Calculated properties

Formula & System & Functional & Remark & Result \\
\hline
nonpolar o-phase (Pbcn) ZrO$_{2}$ (101) film with 12 layers of metal ions and vacuum on both sides & 5.0 x 5.6 x 5.2 Å reference cell for hkl, uncovered surfaces & r2SCAN on r2SCAN+rVV10 geometries & not checked against measurements & parent-crystal ΔE vs. bulk monoclinic (P21/c) 125.9 meV per cation \\
free-standing HfO$_{2}$ slab (parent phase: polar orthorhombic Pca21, orientation: (111), cation layers: 2) & polar c axis, bare surfaces & HSE06 on r2SCAN+rVV10 geometries & not checked against measurements & parent-crystal ΔE vs. bulk monoclinic (P21/c) 72.4 meV per cation; vacuum-level shift on going from the negatively to the positively polarised face -0.88 eV \\
free-standing Hf$_{0.5}$Zr$_{0.5}$O$_{2}$ slab (parent phase: polar orthorhombic Pca21, orientation: (001), cation layers: 6) & clean slab, c as the polar axis, Hf layers alternating with Zr layers, sides named by the initial, as-cut polarization & LDA on r2SCAN+rVV10 geometries & not checked against measurements & parent-crystal ΔE vs. bulk monoclinic (P21/c) 43.9 meV per cation \\